Within HSE06, ZnMgGeTe3 (P3m1) is found to have a calculated E_g of 1.75 eV.

RbSCN (R3m) was studied in HSE06, where its calculated E_g equals 5.16 eV.

Within HSE06, double perovskite ReBa2LiO6 is found to have a calculated E_g of 3.25 eV.

Within HSE06, ordered LiSr0.75Ca0.25As (P6_3mc) is found to have a calculated E_g of 1.71 eV.

Within HSE06, ZnSn4O8B2 (P-4) is found to have a calculated E_g of 2.87 eV.

Al2YAsSe6 (P1) was studied in r2SCAN+rVV10, where its calculated E_g equals 1.71 eV.

Pb2Cs2Si4O11 (C2/m) was studied in r²SCAN, where its calculated E_g equals 3.88 eV.

Within HSE06, Y2GeI2 (R-3m) is found to have a calculated E_g of 0.57 eV.

CaKI2Br (Cmcm) was studied in DD-RSH-CAM with spin-orbit coupling, where its calculated E_g equals 5.93 eV.

Within HSE06, SrBa2SbN (Cmcm) is found to have a calculated E_g of 1.38 eV.

1T-ZrSe2 (P-3m1) was studied in HSE06, where its calculated E_g equals 0.96 eV. Measurements on ZrSe2 (P-3m1) find a band gap of 1.2 eV.

Within HSE06, AgNaSe (Pnma) is found to have a calculated E_g of 0.81 eV.

Within r²SCAN, BaCs2SiO4 (P2_1/m) is found to have a calculated E_g of 4.44 eV.

Na3TbB2O6 (P2_12_12_1) was studied in r²SCAN (remark: 4f levels left out), where its calculated E_g equals 4.18 eV.

hexagonal InGaO3 (P63/mmc) (start: r²SCAN) was studied in GW (G0W0@r2SCAN), where its calculated E_g equals 3.64 eV. In the lab, InGaO3 (β-Ga2O3 type, C2/m) shows a band gap of 3.3 eV (approximate).

ordered LiMg0.5Zn0.5Sb (Pmc2_1) was studied in HSE06, where its calculated E_g equals 0.98 eV.

Hg2As3Cl (C2/c) was studied in HSE06, where its calculated E_g equals 1.54 eV.

Within HSE06, SnCs2SbAs (C2/m) is found to have a calculated E_g of 1.40 eV.

Within r2SCAN+rVV10, VTl2CsO4 (I-42m) is found to have a calculated E_g of 0.83 eV.

BeLi4N2 (Immm) was studied in HSE06, where its calculated E_g equals 1.69 eV.

MgTlSb (P4/nmm) was studied in HSE06, where its calculated E_g equals 0.49 eV.

Within HSE06, niobium oxytrichloride (Imm2) is found to have a calculated E_g of 3.77 eV.

TlPSe2S (P4_2/mnm) was studied in HSE06, where its calculated E_g equals 1.80 eV.

Within r2SCAN+rVV10, Sb2SiS3F4 (R3) is found to have a calculated E_g of 1.81 eV.

half-Heusler BiCoZr was studied in HSE06, where its calculated E_g equals 1.33 eV.

Within HSE06, HfZnAs2 (P3m1) is found to have a calculated E_g of 0.00 eV.

Mg2BaSi2 (I4/mmm) was studied in HSE06, where its calculated E_g equals 0.00 eV.

Within r²SCAN, Mo3Te2O15 (Cc) is found to have a calculated E_g of 1.78 eV.

Within DD-r2SCANH with spin-orbit coupling, ZnGeSbP (Cc) is found to have a calculated E_g of 1.03 eV.

Within GW (G0W0@r2SCAN), K2Zn3SiAs4 (C222) is found to have a calculated E_g of 1.22 eV.

Within G0W0 with spin-orbit coupling, Ge4Se3I2 (P-3m1) is found to have a calculated E_g of 0.86 eV.

ReZrSc2C4 (Immm) was studied in r2SCAN+rVV10, where its calculated E_g equals 0.00 eV.